First-principles data

| compound | space group | system | theory | d(Ru–Ru) of the most stretched bond at a compressive strain of 0% [angstrom] | d(Ru–Ru) of the most stretched bond at a compressive strain of 0.8% [angstrom] | d(Ru–Ru) of the most stretched bond at a compressive strain of 2% [angstrom] | d(Ru–Ru) of the most stretched bond at a compressive strain of 4% [angstrom] | d(Ru–Ru) of the most stretched bond at a compressive strain of 6% [angstrom] | d(Ru–Ru) of the most stretched bond at a compressive strain of 8% [angstrom] |
|---|---|---|---|---|---|---|---|---|---|
| ruthenium | P63/mmc, No. 194 | [2-1-10] compression with full transverse and shear relaxation | DFT (r2SCAN) | 2.641 | 2.640 | 2.639 | 2.636 | 2.636 | 2.639 |